First-principles data

cesium chloride, (110)-oriented slab, roughly 14 angstroms thick by PBE → IP 5.34 eV